Sn2SSe3 (No. 31), free-standing 2D crystal, 2 layers
functional: r2SCAN+D3(BJ)
cleaving energy: 0.3 J/m2

Hf2Zr2VSe10 (C2/m), sheet, 1 layer
functional: r2SCAN+D3(BJ)
cleaving energy: 0.4 J/m2

MnIrCl6 (No. 5), free-standing 2D crystal, 2 layers
functional: DFT (LDA)
remark: doubtful: the cells may differ in a second way, such as a distortion that only some of them made, so their differences needn't come from the stated change
cleaving energy: 0.2 J/m2

Te2Se (R3m), sheet, 4 layers
functional: rVV10
cleaving energy: 0.5 J/m2

Hf3S3Se2Te (No. 146), free-standing 2D crystal, 1 layer
functional: r2SCAN+D3(BJ)
cleaving energy: 0.3 J/m2

ZnIn2S4 (P63mc), sheet, 1 layer
functional: DFT (LDA)
cleaving energy: 0.5 J/m2

MnCoS2 (P-4m2), sheet, 3 layers
functional: r2SCAN+D3(BJ)
cleaving energy: 0.5 J/m2

HgPtCl6 (No. 12), free-standing 2D crystal, 3 layers
functional: HSE06+D3
cleaving energy: 0.2 J/m2

GeBi2S4 (No. 166), free-standing 2D crystal, 2 layers
functional: r2SCAN+rVV10
cleaving energy: 0.3 J/m2

NiO2 (P63mc), sheet, 4 layers
functional: optPBE-vdW
cleaving energy: 0.4 J/m2

VCl3 (No. 12), free-standing 2D crystal, 1 layer
functional: rVV10
cleaving energy: 0.3 J/m2

Hf2PtS3Se3 (No. 8), free-standing 2D crystal, 2 layers
functional: rVV10
cleaving energy: 0.4 J/m2

PdSnSe3 (No. 11), free-standing 2D crystal, 2 layers
functional: r2SCAN+D3(BJ)-ATM
cleaving energy: 0.3 J/m2

PdNb2S3Se3 (No. 8), free-standing 2D crystal, 2 layers
functional: r2SCAN+D3(BJ)
cleaving energy: 0.5 J/m2

Ga3TeSeS (No. 8), free-standing 2D crystal, 2 layers
functional: PET-OMAD-S+D3(BJ) (machine-learned potential)
cleaving energy: 0.5 J/m2

ZrP2O6F2 (P-3m1), sheet, 2 layers
functional: SevenNet-l3i5+D3(BJ) (machine-learned potential)
cleaving energy: 0.3 J/m2

BSe (No. 42), free-standing 2D crystal, 2 layers
functional: DFT (LDA)
cleaving energy: 0.1 J/m2

PdCo2Ta4Se12 (No. 12), free-standing 2D crystal, 2 layers
functional: rVV10
cleaving energy: 0.5 J/m2

ScTeSe4 (No. 12), free-standing 2D crystal, 3 layers
functional: r2SCAN+D3(BJ)
remark: doubtful: the cells may differ in a second way, such as a distortion that only some of them made, so their differences needn't come from the stated change
cleaving energy: 0.4 J/m2

CuRuBr6 (No. 12), free-standing 2D crystal, 1 layer
functional: r2SCAN+D3(BJ)
remark: doubtful
cleaving energy: 0.3 J/m2

Ta2W3S8Se2 (No. 8), free-standing 2D crystal, 1 layer
functional: rVV10
cleaving energy: 0.5 J/m2

RhBr3 (No. 12), free-standing 2D crystal, 4 layers
functional: r2SCAN+D3(BJ)
cleaving energy: 0.3 J/m2

dehydroxylated pyrophyllite (Al2Si4O11) (No. 2), free-standing 2D crystal, 2 layers
functional: HSE06+D3
cleaving energy: 0.2 J/m2

PbZnSeTe (P3m1), sheet, 2 layers
functional: HSE06+D3
cleaving energy: 0.2 J/m2